DFT results

With r2SCAN+rVV10, we obtain for a surface O atom (bonded to Ga and In, and to Ga of the adsorbate; 0.4 Å below the adsorbate-free surface's top heavy atom) beside the adsorbed product of the step O-GaMe2* + H2O → O-GaMe(OH)* + CH4 (earlier: GaMe3 binds at O-H and loses Me as CH4) on a-InGaZnO$_{4}$ functionalized with OH at 6.9 groups/nm² (coverage 0.86 per nm²) (remark: one small patch, and a learned potential made the glass; the surface is metastable, as it has a lower form; the product may have lower forms) a bond length O-Ga of 1.96 Å, a bond length O-In of 2.08 Å and a bond length O-Ga (to the adsorbate) of 1.87 Å.